AgLi2Sn in F-43m, no. 216
functional: PET-MAD-S 1.6 (machine-learned potential)
remark: without LO-TO splitting
top zone-centre optical mode: 339 cm^-1

Si2TiZr2 in P4/mbm, no. 127
functional: PET-MAD-S 1.6 (machine-learned potential)
remark: without LO-TO splitting
top zone-centre optical mode: 399 cm^-1

β-AuTi3
functional: N12
remark: without LO-TO splitting
top zone-centre optical mode: 290 cm^-1

AlGaSc6Si4 in C2/m, no. 12, +0.8% biaxial strain in the (001) plane
functional: PET-OMAD-S (machine-learned potential)
remark: without LO-TO splitting
top zone-centre optical mode: 379 cm^-1

strontium tellurate in R-3m, no. 166
functional: N12
remark: without LO-TO splitting
top zone-centre optical mode: 710 cm^-1

Bi2Ca2SSr2 in I4/mmm, no. 139
functional: AM05
remark: without LO-TO splitting
top zone-centre optical mode: 386 cm^-1

Ca2IO6Sc in R3, no. 146
functional: SevenNet-0 (machine-learned potential)
remark: without LO-TO splitting
top zone-centre optical mode: 637 cm^-1

L12 FePt3 in Pm-3m
functional: DFT-PBEsol
remark: not the ground state; without LO-TO splitting
top zone-centre optical mode: 194 cm^-1

Pt4S2Se5Te in P3m1, no. 156
functional: rVV10
remark: without LO-TO splitting
top zone-centre optical mode: 283 cm^-1

AlAsIn4N4 in Imm2, no. 44
functional: DFT-r2SCAN
remark: without LO-TO splitting
top zone-centre optical mode: 560 cm^-1

Al2MgSe4 in I-42m, no. 121, +1.5% biaxial strain in the (001) plane
functional: r2SCAN+D3(BJ)
remark: without LO-TO splitting
top zone-centre optical mode: 411 cm^-1

HNaSi in P21/m, no. 11
functional: MACE-MPA-0 (machine-learned potential)
remark: without LO-TO splitting
top zone-centre optical mode: 1721 cm^-1

WNi2 in Immm, +1% biaxial strain in the (001) plane
functional: SevenNet-0 (machine-learned potential)
remark: without LO-TO splitting
top zone-centre optical mode: 224 cm^-1

AgGaMg2O4 in I-42m, no. 121, +3.38% shear strain between [001] and [100]
functional: PET-OMAD-S (machine-learned potential)
remark: without LO-TO splitting
top zone-centre optical mode: 624 cm^-1

thortveitite-type cobalt pyroarsenate, at 10 GPa
functional: SevenNet-0 (machine-learned potential)
remark: without LO-TO splitting
top zone-centre optical mode: 884 cm^-1

Co3CuMo2 in R-3m, no. 166
functional: DFT-r2SCAN
remark: doubtful: the cells may be in different spin or electronic states, so their differences needn't come from the stated change; without LO-TO splitting
top zone-centre optical mode: 407 cm^-1

L10 AuCu in P4/mmm, no. 123, -2.4% uniaxial strain along [001], other dimensions held
functional: PET-OMat-S (machine-learned potential)
remark: without LO-TO splitting
top zone-centre optical mode: 200 cm^-1

As4Ga3In2Sb in Cm, no. 8
functional: GFN1-xTB (tight binding)
remark: without LO-TO splitting
top zone-centre optical mode: 258 cm^-1

Al2RuPd in Fm-3m
functional: optB88-vdW
remark: without LO-TO splitting
top zone-centre optical mode: 306 cm^-1

SrPdAu4 in P-6m2
functional: PET-OMat-S (machine-learned potential)
remark: without LO-TO splitting
top zone-centre optical mode: 176 cm^-1

ordered AlAs0.8Sb0.2 in R3m, no. 160
functional: DFT-r2SCAN
remark: without LO-TO splitting
top zone-centre optical mode: 387 cm^-1

Ga3AlN3Sb in Cm
functional: PET-MAD-S 1.6 (machine-learned potential)
remark: without LO-TO splitting
top zone-centre optical mode: 589 cm^-1

alpha-iron disilicide, -1% uniaxial strain along [001]
functional: PET-OMat-S (machine-learned potential)
remark: without LO-TO splitting
top zone-centre optical mode: 546 cm^-1

AgCl6LuRb2 in Fm-3m, no. 225
functional: DFT-PBEsol
remark: without LO-TO splitting
top zone-centre optical mode: 307 cm^-1